Hf$_{6}$GaAl intermetallic [P$\bar{6}$m2, #187] by v2-sregTM -> average DOS within approximately ±0.2 eV of the Fermi level 0.767 states/eV per atom
Ni$_{3}$P (nickel phosphide) [P6$_{3}$22, #182] by vdW-DF3-opt2 -> average DOS within approximately ±0.2 eV of the Fermi level 0.423 states/eV per atom
W$_{2}$ReSSe$_{5}$ [Cm, #8], (001) plane strained biaxially by +3%, remaining dimensions unchanged by r²SCAN+D3(BJ) -> average DOS within approximately ±0.2 eV of the Fermi level 0.532 states/eV per atom, E$_{strain}$ 20.32 meV per atom, average in-plane stress (σ$_{xx}$ + σ$_{yy}$)/2 (tensile > 0) 5.110 GPa
Ta$_{2}$Au$_{2}$C (tantalum gold carbide) [R$\bar{3}$m, #166] by DFT-LDA -> average DOS within approximately ±0.2 eV of the Fermi level 0.522 states/eV per atom